DFT results

Al<sub>2</sub>GaInO<sub>6</sub> in R3, no. 146, Ge-on-Al substitution (site 2 of 2), 1 out of 8
functional: PBE
lattice constant a: 5.121 Å
lattice constant c: 13.63 Å
mean distance from the doped site to its 6 nearest neighbours: 1.993 Å
change in volume per atom: 1.889 %

Zr, (0001)-oriented film, thickness ≈ 13 Å
functional: PBEsol
lattice constant a: 3.181 Å
mean distance to the nearest neighbour: 3.050 Å
height between the outermost atoms: 10.01 Å